First-principles data

With r2SCAN, we obtain for trigonal Cd2Be2SeTe3 (P3m1, trigonal) an E_form of -0.43 eV/atom.
Calculations on tetragonal U2CoC2 (I4/mmm, tetragonal) with MACE-MPA-0 (machine-learned potential) yield a cell volume per atom of 13.7 Å³/atom.
Calculations on monoclinic BaV3O8 (P21/m, monoclinic) with BEEF-vdW yield a largest atomic spin magnetic moment of 0.790 Bohr magnetons.
With PBEsol+DMFT, we obtain for tetragonal HfMnAg (I4mm, tetragonal) a largest long-lived d-shell local moment in the paramagnetic state of 2.727 Bohr magnetons and a maximum equal-time d-shell moment of 3.095 Bohr magnetons.
With PBEsol+DMFT, we obtain for cubic CaNi3O4 (Pm-3n, cubic) a largest long-lived d-shell local moment in the paramagnetic state of 1.801 Bohr magnetons and a maximum equal-time d-shell moment of 1.861 Bohr magnetons.
Calculations on monoclinic Ga4Al2AsSb5 (C2, monoclinic) with M06-2X yield a calculated band gap of 3.33 eV.
Calculations on wurtzite InSb (P63mc) (+1.2% uniaxial strain along [0001]) with LDA yield an E_strained − E_unstrained of 0.968 meV per atom and a uniaxial stress (tension positive) of 0.987 GPa.
With HISS, we obtain for triclinic C7H9NO2S (P1, triclinic) a calculated Eg^dir of 5.495 eV and a mh* (harmonic average over directions) of 2.495 mₑ.
With GW (G0W0@r2SCAN), we obtain for rhombohedral ZnMn2SnO6 (R3, rhombohedral) (ferromagnetic (0001) planes stacked antiferromagnetically) a calculated band gap of 2.00 eV.
Calculations on AuSe2Br6 (P-1) (at 4 GPa) with rev-vdW-DF2 yield a calculated band gap of 0.00 eV.
Calculations on Mo2Co3Ag2 (R3m) with r2SCAN yield a cell volume per atom of 14.3 Å³/atom.
With r2SCAN, we obtain for trigonal W2Si (P-31m, trigonal) ((0001) plane strained biaxially by +2%) a lattice parameter along the a axis of 5.957 Å, a cell parameter along the c axis of 5.264 Å, a volumetric mass density of 12.19 g/cm³, a nearest-neighbor distance averaged over all atoms of 2.437 Å, a shortest W–neighbor distance in the first coordination shell of 2.415 Å and a longest W bond length in the first coordination shell of 2.501 Å.